- Ga$_{16}$Ni$_{7}$Ti$_{6}$ (space group Fm-3m), neutral point defect V$_{Ni}$ (site 1 of 2), 29-atom cell, from the pure elements: MACE-MPA-0 (machine-learned potential) energy of formation 0.8 eV
- Sn$_{3}$Si$_{4}$Ge$_{7}$ (space group I-4m2), neutral point defect V$_{Sn}$ (site 2 of 2), 28-atom cell, from the pure elements: DFT-LDA (remark: doubtful: it includes the strain energy of another functional's geometry) energy of formation 3.2 eV
- ordered Ge$_{0.5}$Si$_{0.5}$O$_{2}$ (space group P2$_{1}$2$_{1}$2), neutral point defect V$_{Ge}$, 24-atom cell, from the pure elements: MACE-MPA-0 (machine-learned potential) energy of formation 9.7 eV
- Hf3S4Se2, neutral Se vacancy (site 2 of 2) in a sheet, 27-atom cell, from the pure elements: DFT (PBEsol) (remark: doubtful: it includes the strain energy of another functional's geometry) energy of formation 3.3 eV
- MoTiSe$_{4}$ (space group P-6m2), neutral point defect V$_{Se}$ (next to 3 Ti), 24-atom cell, from the pure elements: DFT-LDA energy of formation 1.6 eV
- ordered AlSe$_{0.5}$S$_{0.5}$ (space group P-6m2), neutral point defect V$_{Al}$ (next to 1 Al and 3 S), 32-atom cell, from the pure elements: PET-OMat-S+D3(BJ) (machine-learned potential) energy of formation 2.7 eV
- ordered In$_{0.4}$Ga$_{0.2}$Al$_{0.4}$Sb (space group Cm), neutral point defect V$_{Sb}$ (next to 1 Al and 3 Ga), 30-atom cell, from the pure elements: DFT (PBE) (remark: doubtful) energy of formation 2.8 eV
- silver carbonate (Ag$_{2}$CO$_{3}$) (space group P2$_{1}$/m), neutral point defect V$_{O}$ (3-fold site), 36-atom cell, from the pure elements: DFT (PBEsol) energy of formation 3.8 eV
- Ta$_{2}$HfC$_{3}$ (space group P-3m1), neutral point defect V$_{Hf}$, 24-atom cell, from the pure elements: WC (remark: doubtful: it includes the strain energy of another functional's geometry) energy of formation 6.6 eV
- In$_{6}$P$_{5}$As (space group C222), neutral point defect V$_{In}$ (next to 4 P), 24-atom cell, from the pure elements: PET-OMat-S (machine-learned potential) energy of formation 4.0 eV
- ordered HgS$_{0.5}$Te$_{0.5}$ (space group P-4m2), neutral point defect Hg$_{Te}$, under -0.5% of biaxial strain in the (001) plane, 32-atom cell, from the pure elements: DFT (PBE) energy of formation 1.0 eV
- ordered Hg$_{0.5}$Zn$_{0.5}$Te (space group R3m), neutral point defect V$_{Zn}$, 28-atom cell, from the pure elements: DFT (PBEsol) energy of formation 1.8 eV
- In3Te4 (space group Fd-3m), neutral In vacancy (4-fold site), 28-atom cell, In-rich: r2SCAN meta-GGA energy of formation 0.0 eV
- WVS₃Se (space group P3m1, No. 156), neutral vacant vanadium site, 24-atom cell, chemical potentials of the pure elements: SevenNet-l3i5 (machine-learned potential) (remark: doubtful: it includes the strain energy of another functional's geometry) energy of formation 4.7 eV
- ordered ZrSnS$_{2.5}$Se$_{1.5}$ (space group Cm), neutral point defect Se$_{Sn}$ (next to 4 S and 2 Se), 24-atom cell, from the pure elements: DFT-LDA (remark: doubtful: it includes the strain energy of another functional's geometry) energy of formation 1.6 eV
- orthorhombic platinum silicide (space group Pnma), neutral point defect O$_{i}$, 32-atom cell, Pt-rich: SevenNet-0 (machine-learned potential) energy of formation -0.4 eV